Calculated properties

With HSE06, we obtain for the random-alloy phase of Sr$_{2}$V$_{0.125}$Sn$_{0.875}$O$_{4}$ (space group I4/mmm, tetragonal) a computed band gap E$_{g}$ of 3.2 eV. With r2SCAN with HSE06 band edges, we obtain for a Li atom occupying a Zn lattice site (LiZn) in trigonal Ca$_{3}$Cu$_{2}$Zn$_{2}$As$_{4}$ (space group P$\bar{3}$m1, trigonal) (at the allowed chemical potentials that minimize its formation energy) (remark: Its formation energy is below zero at every Fermi level, so either the crystal takes up this defect in bulk, or a competing phase that would limit it isn't listed) a formation energy at the VBM for charge state 0 of -0.65 eV and a formation energy at the VBM for charge state -1 of -0.64 eV. With HSE06, we obtain for monoclinic Cu$_{2}$Ga$_{2}$Te$_{3}$Se (110) (space group C2, monoclinic) (outermost layer Cu, subsurface Te and Cu, from the bulk band edges) an ionization energy of 5.1 eV. Calculations on Ga on W's site in 2H-WSe2 (space group P63/mmc) with DD-RSH-CAM (remark: further charges may be stable) yield a trap level E$_{t}$ − E$_{v}$ (0/-) of 0.59 eV and a trap depth E$_{c}$ − E$_{t}$ (0/-) of 0.93 eV. With r2SCAN, we obtain for a neutral Ge vacancy in BaGaGe (space group P63/mmc) (Ge-rich) (remark: Another defect let the crystal relax to a form that is 3 meV per atom lower, so the crystal may be unstable, though in a metal so small a gain may come from the sampling of k-points) a defect formation energy of 1.8 eV. Calculations on orthorhombic potassium calcium bromide (010) (space group Pnma, orthorhombic) (outermost layer Br, subsurface Ca, from the bulk band edges) with HSE06 yield a CBM depth below vacuum of 1.5 eV. With r2SCAN+rVV10, we obtain for rhombohedral NiMnTeS (space group R3m, rhombohedral) a layer thickness between outermost atomic planes of 3.27 Å, a lattice strain on going from bulk to free-standing monolayer of 0.0 %, an interlayer spacing in the crystal of 6.31 Å and a shortest distance between atoms in adjacent layers of 3.78 Å. Calculations on monoclinic strontium monofluorophosphate (102) (space group P2$_{1}$/c, monoclinic) (outermost layer F (out of SrPO$_{2}$F), subsurface SrPO$_{2}$ (out of SrPO$_{2}$F) and O, from the bulk band edges) with HSE06 yield a CBM depth below vacuum of 0.7 eV.